Computed values

Langmuir-Hinshelwood step O* + C5H5* → OH* + cyclo[CCHCHCHCH]* on the (100) facet of Ir by RPBE//rev-vdW-DF2 -> activation barrier from the separately adsorbed reactants 1.15 eV
surface reaction CH2CHCH2(ads) + O(ads) → CH2CHCH(ads) + OH(ads) on Rh(100) by rev-vdW-DF2 (remark: this method missed its lab check) -> activation barrier from the separately adsorbed reactants 1.03 eV
the reaction Ru(CH2CHCHCH2)(PhEt)* + O* → Ru(cyclo[C(CHCH3)CHCHCHCHCH])(CH2CHCHCH2)* + OH* on Ru(0001), PhEt: ethylbenzene by optB88-vdW//rev-vdW-DF2 (remark: the same calculation in rev-vdW-DF2 missed its lab check; a bond is so stretched that an adsorbate may be little more than its pieces; the barrier may be too low, as DFT didn't follow the whole path; the barrier may be far too high, as the path may not begin at the reactant's lowest pose) -> activation barrier from the separately adsorbed reactants 1.69 eV
reaction Mo(CH2CHCH2)Cp(CO)2* + O* → Mo(CH2CHCH)Cp(CO)2* + OH* on Mo(110) precovered with 9.1 O per nm², A = 1.75 nm² by r²SCAN+rVV10//rev-vdW-DF2 (remark: the same calculation in rev-vdW-DF2 missed its lab check on clean surfaces' barriers; the layer rearranges into a higher form than its reference, and a lower one may exist) -> activation barrier from the separately adsorbed reactants 1.70 eV